Simulation summary

Ta at the (10-12)[1-210] symmetric tilt grain boundary in hcp Ru, one solute atom per 0.69 nm² by r2SCAN (remark: not checked against measurements) => ΔE_seg,FS from substitutional bulk Ru, minimum-energy site on either fracture surface, negative if bound -0.44 eV